compound & system & theory & remark & log10 of the equilibrium constant at 25 °C \\
\hline
formation of [Ta(C2H4O2)(OH)4]⁻ and 2 H2O from [TaO(OH)4(H2O)]⁻ and C2H6O2 in water & ligand, in any protonation state: ethylene glycol & r2SCAN-D4/SMD//B3LYP-D4 with no outer waters & not checked against measurements, and ωB97M-V/SMD's mean absolute error on binding constants is 9.3 log units & 5.2 \\